Simulation summary

Within ωB97M-V/SMD//B3LYP-D4, the second intermediate in the aqueous cleavage of the Si-Si bond of SiH3-SiH3 (a cluster model of silicon) by F⁻ (6 further explicit waters, etchant at 1 mol/L, associative path; at this point: with the bond broken and a new group on the center) is found to have a Si-Si Wiberg bond order (bond to the leaving group) of 0.06, an intrinsic atomic orbital charge on the central Si of 1.03 e, an intrinsic atomic orbital charge on the leaving Si of -0.24 e and a Si-F Wiberg bond order (new bond) of 0.56.
Within optB88-vdW on rev-vdW-DF2 geometries, an ordered monolayer of the amine C12H27N (R-NH2 → RNH2*, R = dodecyl) on Al(111) (clean surface) (4.84 molecules per nm², 1 per cell) (remark: not checked against measurements; noisy by about 0.05 eV) is found to have a work function of the uncoated surface of 4.26 eV.
Within transition-state theory with Eckart tunneling on CCSD(T)//ωB97X-D3(BJ), the gas-phase ligand exchange RhCl(CO)2 + GeH4 → RhH(CO)2 + GeH3Cl (remark: not checked against measurements; overstated, as the saddle lies below the reactants; its basis overbinds saddles with such heavy atoms, so the barrier is probably too low) is found to have a log10 of the rate constant in cm³ molecule⁻¹ s⁻¹ (100 °C, high-pressure limit) of -11.3, a log10 of the rate constant in cm³ molecule⁻¹ s⁻¹ (200 °C, high-pressure limit) of -10.9, a log10 of the rate constant in cm³ molecule⁻¹ s⁻¹ (300 °C, high-pressure limit) of -11.1 and a log10 of the rate constant in cm³ molecule⁻¹ s⁻¹ (400 °C, high-pressure limit) of -11.3.
Rh substituting for one Cu atom in the first layer of the Cu(100) surface was studied in rev-vdW-DF2, where its height of Rh above the clean surface's top atoms equals 0.07 Å, its displacement of Rh from the lattice site equals 0.07 Å, its distance from Rh to the nearest Cu equals 2.56 Å, its Bader charge of Rh equals -0.34 e and its largest displacement of a host atom equals 0.05 Å.
A Ga atom (bonded to 4 O; 2.93 Å from the defect) at an O vacancy holding one H (charge +1; as H on metal; the missing O was bonded to 2 Ga and 1 Zn; nearest metals Ga at 1.8 Å, Ga at 2.2 Å, Zn at 2.4 Å, Ga at 2.9 Å and Ga at 3.1 Å) in Ga-Zn-O in the amorphous phase (Ga:Zn at. ratio 5:1) was studied in LAK on r2SCAN geometries (remark: such values missed their lab check; a learned potential made the glass), where its quadrupole coupling C_Q of ⁷¹Ga equals 14.2 MHz.
A pair made of S substituting for O and Ta substituting for Hf in monoclinic hafnium oxide (P21/c) (charge +1, on the O site with 3 Hf at 2.04 to 2.14 Å, atom: Ta with 6 O at 1.95 to 2.25 Å and 1 S at 2.32 Å, part of the defect) was studied in r2SCAN ΔSCF (remark: such values missed their lab check, which had only other elements; the frozen core may make Ta's shifts 10 to 20% too large), where its core-level Ta 4f binding-energy shift (relative to Ta on Hf's site at charge +1) equals -0.42 eV, its initial-state part of the Ta 4f shift (relative to Ta on Hf's site at charge +1) equals -0.25 eV and its final-state (screening) part of the Ta 4f shift (relative to Ta on Hf's site at charge +1) equals -0.17 eV.
Within TASK on r2SCAN geometries, Sb-doped anatase TiO2 (I41/amd) with 1.56% of the Ti sites substituted (4.6×10²⁰ cm⁻³) (periodic array of neutral dopants, at the undoped r2SCAN lattice, no spin-orbit coupling) (remark: the same calculation in HSE06 missed its lab check) is found to have a calculated change in the band gap on doping (between the host-like band edges) of 0.062 eV.
the reaction SiH3CH3* → SiH2CH3* + H* on Si-terminated CoSi2(111) precovered with 1.8 PF3 per nm² (1.12 nm² cell) was studied in harmonic transition-state theory on RPBE//rev-vdW-DF2 (remark: the reactant is unbound in this method, so this means little), where its log10 of the forward rate constant in s⁻¹ (200 °C) equals 4.8, its log10 of the forward rate constant in s⁻¹ (300 °C) equals 6.0 and its log10 of the forward rate constant in s⁻¹ (400 °C) equals 6.8.
Within HISS, substitutional Se replacing the dangling-bond N of the Ga3 back-bonded site near a SiO2–polar Al0.25Ga0.75N interface (1.1 Å into the Al0.25Ga0.75N from interface 2, the N face, (000-1), of Al0.25Ga0.75N against SiO2) (remark: one site in one model; the defect moves or rebonds away from this site; the same calculation in HSE06 missed its lab check) is found to have a transition level above valence band of Al0.25Ga0.75N (+2/0) of 1.65 eV.
Within r2SCAN+rVV10//rev-vdW-DF2, the reaction SiH3N(CH3)2* → SiH2N(CH3)2* + H* on Ru/Si-terminated CsCl-type RuSi(110) precovered with 12.3 F per nm² (0.97 nm² cell) (remark: the same calculation in rev-vdW-DF2 missed its lab check on clean surfaces' barriers; the layer has a lower arrangement that the search missed; the surface itself rearranges; counts from the reactant's rearranged layer; may include a further rebuilding of the surface) is found to have an energy of the transition state less that on the clean surface, both relative to the gas of 1.14 eV.
a free-standing (011) slab of polar orthorhombic (Pca21) Hf0.5Zr0.5O2 with 16 cation layers (polar axis c, Hf and Zr in alternate planes, bare) was studied in r2SCAN+rVV10 (remark: not checked against measurements; unsure, as the film's gap is nearly or fully closed in r2SCAN+rVV10; it may have no barrier to the lower form; only metastable), where its vacuum level at the polarization's positive face minus that at its negative face equals -4.38 eV.
ZnEt2 adsorbed on fluorinated bixbyite Y2O3(111), with 9.3 F per nm² (coverage 0.52 per nm², intact) was studied in rev-vdW-DF2//r2SCAN+rVV10 (remark: not checked against measurements; one of several forms of this termination), where its adsorption energy (negative if bound) equals -0.65 eV.